Simulation summary

* Co2NiPO7 (Cm, monoclinic): PBE+U E_f -1.6 eV atom⁻¹
* GeSiO4 (Pmmm): MACE-MPA-0 (machine-learned potential) E_f -2.2 eV atom⁻¹
* Na2Ga2S3Se (Pm, monoclinic): PET-MAD-S 1.6 (machine-learned potential) (remark: doubtful: it relaxed to a cell whose proportions differ from the given one's by over 8%) E_f -0.7 eV atom⁻¹
* CoGe (F-43m, cubic): LDA E_f 0.5 eV atom⁻¹
* MgCo2O3 (P3m1, trigonal): PBEsol E_f -1.3 eV atom⁻¹
* SnWO5 (Pm): r2SCAN E_f -2.0 eV atom⁻¹
* CeCo2SnGe (I4mm, tetragonal): PET-OMat-S (machine-learned potential) E_f -0.4 eV atom⁻¹
* ordered WS1.5Se0.5 (P-3m1, trigonal), P-3m1 order with 5% unlike pairs: PBE+D3(BJ) E_f -0.8 eV atom⁻¹
* In4Al2N3As3 (Pmm2, orthorhombic): PBE+D3 E_f -0.2 eV atom⁻¹
* TiCo2 (P63/mmc, hexagonal): PET-OMat-S (machine-learned potential) E_f -0.3 eV atom⁻¹
* Co2NiCu (I4/mmm, tetragonal): MACE-MPA-0 (machine-learned potential) E_f 0.1 eV atom⁻¹
* CuCrWS4 (P2/m, monoclinic): PBE E_f -0.4 eV atom⁻¹